Calculated properties

| crystal | space group | case | theory | remark | result |
|---|---|---|---|---|---|
| AgIBr2 (100) surface | C2/m, monoclinic | 11.0 Å film | sX-LDA | - | calculated smallest direct gap 1.255 eV |
| Ta2WGe6 | C222 | (001) surface, 13.4 Å film | GGA-PBEsol | - | density of states within about 0.2 eV of the Fermi level 0.585 states/eV per atom |
| ordered Sc0.625In0.25Al0.125N | C222, orthorhombic | C(N) defect (next to 1 Al, 1 In and 4 Sc), 1 in 16 | r2SCAN+rVV10 | - | calculated widest gap near the Fermi level 1.163 eV; calculated gap between filled and empty levels 0.000 eV |
| Zr2Ni12Si7 | P-3, trigonal | Ga(Si) defect (6-fold site), 1 in 14 | MACE-MPA-0 (machine-learned potential) | - | substitution energy 0.28 eV |
| CaCoTeO5 | C2/c | (010) surface, 9.2 Å film | r²SCAN | - | surface energy 1.68 J/m2 |
| YScIrNi | F-43m, cubic | - | HSE06 | doubtful: it includes the strain energy of another functional's geometry | formation energy -0.75 eV/atom |
| tungsten dinitride | Fd-3m, cubic | Nb(W) defect, 1 in 8 | TPSSh | doubtful: the moment doesn't fit the electron count, so bands are partly filled on this k-mesh | calculated widest gap near the Fermi level 1.131 eV; calculated gap between filled and empty levels 0.000 eV; net spin moment of the cell 0.501 μB; largest spin moment on one atom 0.042 μB |
| Ca4N2ClI | R-3m | (11-20) surface, 9.2 Å film | SOGGA | doubtful: it includes the strain energy of another functional's geometry | surface energy 0.84 J/m2 |
| Cs2Pb2STe2 (010) surface | C2/m, monoclinic | 5.2 Å film | GAM | - | electron affinity 1.84 eV |
| AlB2-type yttrium diboride | - | - | rMS-RPBEl | - | density of states within about 0.4 eV of the Fermi level 0.316 states/eV per atom |
| ordered In0.75Al0.25P0.875Sb0.125 | R3m, rhombohedral | neutral V(In) defect (site 6 of 6), 48-atom cell | r²SCAN | - | mean outward shift of the defect site's first shell of neighbours -0.170 Å; largest shift of a host atom 0.252 Å |
| CuIrGeS4 | Imma | Si substituting for Ge, 1 in 4 | MACE-MPA-0 (machine-learned potential) | - | substitution energy -0.62 eV |
| Fe6PdNi5 (010) surface | Cmmm, orthorhombic | 10.6 Å film | HSE06 | - | net magnetic moment 1.90 μB/atom |
| Sc2Zr3Ni2 (110) surface | C2/m, monoclinic | 9.3 Å film | GGA-PBEsol | - | work function 3.72 eV |
| epsilon-cobalt monosilicide | - | Be(Si) defect, 6.25% Be | GGA-PBEsol | doubtful: the moment doesn't fit the electron count, so bands are partly filled on this k-mesh | net spin moment of the cell 1.395 μB; largest spin moment on one atom 0.147 μB |
| Mg2HfTiP3N | C2/m, monoclinic | - | MACE-MPA-0 (machine-learned potential) | - | volume 16.6 Å³/atom |
| Hf2TiNi2 | Immm, orthorhombic | - | HSE06 | - | calculated band gap 0.00 eV |
| ScV4Ru5 | P4/mmm, tetragonal | - | MACE-MPA-0 (machine-learned potential) | - | volume 14.2 Å³/atom |
| HfZrSnSe6 | - | Bi(Zr) defect in a sheet, 1 in 4 | r²SCAN | - | substitution energy 4.28 eV |
| Fe5Ir | Cmmm | (100) surface, 6.1 Å film | r²SCAN | - | work function 4.91 eV |
| Ru4Cu3Al7 | P4/mmm, tetragonal | Ga(Al) defect (site 3 of 4), 14.3% Ga | LDA | - | density of states within about 0.4 eV of the Fermi level 0.362 states/eV per atom |
| orthorhombic SrNbO3 | - | - | r2SCAN+D3(BJ)-ATM | - | density of states within about 0.4 eV of the Fermi level 0.274 states/eV per atom |
| BaLa2O4 | Cmcm, orthorhombic | P(O) defect (next to 2 Ba and 2 La), 12.5% P | GGA-PBEsol | doubtful | net spin moment of the cell 0.143 μB; largest spin moment on one atom 0.093 μB |
| ordered MoVS2.5Se1.5 | Pm, monoclinic | neutral Se(Mo) defect (next to 6 S), 24-atom cell, from the pure elements | r2SCAN+D3(BJ) | - | formation energy 5.21 eV |